[HISS] R-phase BiFeO3: calculated widest gap near the Fermi level = 4.258 eV, calculated gap between filled and empty levels = 4.258 eV, largest spin moment on one atom = 4.145 μB; vs lab value: ordered moment = 3.75 μB (R3c, for Fe)